Calculated properties

InAs (110) [F4̄3m]/Ba₃W₂O₉ (011̄2) [R3̄c] heterostructure by r2SCAN+rVV10 with HSE06 band edges → valence band step from Ba₃W₂O₉ to InAs 3.32 eV, conduction band step from Ba₃W₂O₉ to InAs -1.31 eV
Bi₂Te₃ (0001) [R3̄m]/Mg₄Nb₂O₉ (0001) [P3̄c1] interface by r2SCAN+rVV10 → work of separation per unit area 0.344 J m-2, shortest distance across the interface 3.15 Å, interface dipole potential step ΔV -0.0792 eV
MgAl₂O₄ (111) [Fd3̄m]/Ba₅Nb₄O₁₅ (0001) [P3̄m1] heterostructure by r2SCAN+rVV10 with HSE06 band edges → valence band step from Ba₅Nb₄O₁₅ to MgAl₂O₄ 1.12 eV, conduction band step from Ba₅Nb₄O₁₅ to MgAl₂O₄ 4.29 eV
Ir (111) [Fm3̄m]/AgScO₂ (0001) [R3̄m] interface, coincidence cell 3 by r2SCAN+rVV10 → shortest distance across the interface 2.69 Å, interface dipole potential step ΔV 1.64 eV
NbTe₄ (110) [P4/mcc] on top of Ca₂ZnN₂ (110) [I4/mmm] by r2SCAN+rVV10 with HSE06 band edges (remark: this method failed a lab check: a barrier's change between two metals on one substrate) → n-type Schottky barrier 0.775 eV, p-type Schottky barrier 0.824 eV
Pd (110) [Fm3̄m]/Sb₂S₃ (100) [Pnma] interface by r2SCAN+rVV10 (remark: this method failed a lab check: work of separation) → work of separation per unit area 2.26 J m-2
vertical In2Se3-tet/PbI₂ heterostructure of monolayers by r2SCAN+rVV10 → binding energy between the layers 9.62 meV Å⁻², interlayer distance 3.65 Å, potential step due to the interface dipole 0.0366 eV
ThSe₂ (100) [Pnma]/AlAs (110) [F4̄3m] interface by r2SCAN+rVV10 → work of separation per unit area 0.433 J m-2, shortest distance across the interface 2.32 Å, interface dipole potential step ΔV 0.506 eV
interface of SrZrO₃ with PbHfO₃ grown on KTaO₃(001) by a dielectric-dependent hybrid + spin-orbit coupling → valence band step from PbHfO₃ to SrZrO₃ -1.28 eV, calculated E_g(SrZrO₃) 5.90 eV, calculated E_g(PbHfO₃) 3.05 eV
I4/m Nb5Te4(110) on P63/mmc Ru(10-10) by r2SCAN+rVV10 → work of separation per unit area 2.59 J m-2, shortest distance across the interface 2.47 Å, work function of Nb₅Te₄ minus that of Ru -0.890 eV
FeNi₃ (100) [Pm3̄m]/TaN (100) [Fm3̄m] interface by r2SCAN+rVV10 → work of separation per unit area 3.19 J m-2, shortest distance across the interface 2.18 Å, work function of FeNi₃ minus that of TaN 1.66 eV
MgSc₂S₄ (100) [Fd3̄m]/LaN (100) [Fm3̄m] heterostructure by r2SCAN+rVV10 with HSE06 band edges → valence band step from LaN to MgSc₂S₄ -2.07 eV, conduction band step from LaN to MgSc₂S₄ -0.105 eV